DFT results

Q: What does HSE06 hybrid DFT give for Te_S (site 1 of 6) in NaNbS6 [Cc, #9] (1 out of 24)?
A: The lattice constant a is 7.683 Å, the lattice constant b is 13.08 Å, the lattice constant c is 7.241 Å, the mean distance from the doped site to its nearest neighbour is 2.379 Å and the change in volume per atom is 2.199 %.

Task: estimate the r2SCAN meta-GGA result for Si_Al (13-fold site) in Ti6Pt7Al16 [Fm-3m, #225] (1 out of 16).
Answer: lattice constant a 12.14 Å, mean distance from the doped site to its 13 nearest neighbours 2.860 Å and change in volume per atom -0.447 %

Q: What does r2SCAN meta-GGA give for LaIrAl6 [P4/mmm, #123]?
A: The lattice constant a is 4.291 Å and the lattice constant c is 8.425 Å.

Task: estimate the DFT (PBEsol) result for Sr_Na (site 1 of 2) in KNa2SbCl6 [R3, #146] (1 out of 8).
Answer: lattice constant a 7.217 Å, lattice constant c 19.08 Å, mean distance from the doped site to its 6 nearest neighbours 2.851 Å and change in volume per atom 2.003 %

Q: What does r2SCAN meta-GGA give for Pd_Au (next to 2 Au and 8 Cu) in Au5Cu4Al [P4/mmm, #123] (1 out of 20)?
A: The lattice constant a is 3.186 Å, the lattice constant c is 14.50 Å, the mean distance from the doped site to its 10 nearest neighbours is 2.682 Å and the change in volume per atom is -0.482 %.

Task: estimate the r2SCAN meta-GGA result for Mg_Zn (site 2 of 2) in Y4Zn3Al [R-3m, #166] (dopant: Mg, 16.7%).
Answer: lattice constant a 5.092 Å, lattice constant c 25.00 Å, mean distance from the doped site to its 8 nearest neighbours 3.184 Å and change in volume per atom 2.120 %

Q: What does r2SCAN meta-GGA give for TiRh2Sn [I4/mmm, #139]?
A: The lattice constant a is 4.121 Å, the lattice constant c is 7.308 Å, the density is 9.964 g/cm³, the mean distance to the nearest neighbour is 2.754 Å and the shortest distance between two atoms is 2.754 Å.

Q: What does r2SCAN meta-GGA give for Ti3FeRh2 [P4/mmm, #123]?
A: The lattice constant a is 2.939 Å, the lattice constant c is 9.763 Å, the density is 7.981 g/cm³, the mean distance to the nearest neighbour is 2.612 Å and the shortest distance between two atoms is 2.555 Å.